Calculated properties

formula & case & theory & remark & E(0/-1) − E$_V$, with E$_V$ of Si [eV] \\
\hline
Pt on Si's site near the interface of SiO2 on Si(001) (model 3) & 3.4 Å into the Si from interface 1 & DFT-HSE06 & one site in one model & 0.85 \\